Calculated properties

unsupported (100) nanosheet of 7 cation layers taken from cubic rock-salt MgO (Fm-3m), bare 3×3 supercell of 79 Å² with 1 Ba substituting for Mg, dopants at mid-film by r2SCAN+rVV10 (remark: not checked against measurements) → mean effective coordination number of Ba 6.0, mean bond length of Ba 2.369 Å, mean Bader charge of Ba 1.33 e, mean change in the bond vectors far from the dopants 0.02 Å